DFT results

Formula, System, Method, Remark, Result
N on Si's site near the interface of SiO2 on Si(001), 2.8 Å into the Si from interface 1, TASK, one site in one model; shallow levels aren't counted; includes a wider rearrangement of the stack, "q(E_F = E_VBM), Si 0.00 e; stable charge state at the Si CBM -1 e"
isolated neutral Fe–Y diatomic system, "energies in the center-of-mass system, collision at zero impact parameter, lowest state found", scalar-relativistic LDA, not checked against measurements, r_min at 1 eV 1.500 Å; r_min at 3 eV 1.454 Å; r_min at 10 eV 1.350 Å; r_min at 30 eV 1.199 Å; r_min at 100 eV 0.989 Å; r_min at 300 eV 0.794 Å